ordered YSc1.5In0.5N3 (C2), point defect C_N (site 1 of 3), 1 out of 18 | r2SCAN meta-GGA | lattice constant a: 5.741 Å | lattice constant b: 9.918 Å | lattice constant c: 5.712 Å | mean distance from the doped site to its 6 nearest neighbours: 2.353 Å | change in volume per atom: 0.674 %
CsMg2Cd2As3 (Pmmm), neutral point defect V_As (4-fold site), vs. pure elements, 32 atoms/cell | HSE06 hybrid DFT (remark: doubtful: it includes the strain energy of another functional's geometry) | formation energy: 2.53 eV
LaPt6Ge3Si (P-6m2) | TM | density of states within about 0.4 eV of the Fermi level: 0.406 states/eV per atom
CuZnGaS3 (Cm) | r2SCAN meta-GGA | volume: 19.0 Å³ per atom
ScAu8Ga2 (C2/m) | HSE06 hybrid DFT | density of states within about 0.4 eV of the Fermi level: 0.224 states/eV per atom
Sr2HfBiO6 (C2/m) | r2SCAN meta-GGA | volume: 14.6 Å³ per atom
MnFe4Ni(010) slab (Amm2), 4.2-Å-thick slab | HSE06 hybrid DFT (remark: doubtful: it includes the strain energy of another functional's geometry) | surface energy: 1.72 J/m²
Ta4Au, slab model of the (001) surface, approximately 11 Å thick, {110} in cubic notation, with niobium replacing the outermost tantalum | PBEsol+DMFT | calculated band gap: 0.00 eV
Sr2SiO4 (strontium orthosilicate) (P21/m) | DFT-LDA (remark: doubtful: it includes the strain energy of another functional's geometry) | formation energy: -3.26 eV per atom [observed: Sr2SiO4 (phase not stated): formation enthalpy -2302.9 kJ/mol (298 K)]
Ba3YHf2O9 (P-3m1), neutral Hf vacancy, 30-atom cell, from the pure elements | r2SCAN+rVV10 | formation energy: 19.74 eV
GaVCGe, sheet | MS2 | density of states within about 0.4 eV of the Fermi level: 0.547 states/eV per atom
Mn2CoNi3Au2N (Fmm2) | DFT (PBEsol) | volume: 11.7 Å³ per atom
Y2PdGa (P21/m), neutral point defect V_Pd, vs. pure elements, 32 atoms/cell | DFT (PBEsol) | formation energy: 2.43 eV
La2AgCu (Pmc21) | DFT (PBEsol) | formation energy: -0.17 eV per atom
MgCuAs(10-10) slab (P63mc), 14.2-Å-thick slab | BEEF-vdW | work function: 4.70 eV
Y2CrMoCSi2(010) slab (Cm), 9.3-Å-thick slab | PET-OMat-S (machine-learned potential) | surface energy: 1.94 J/m²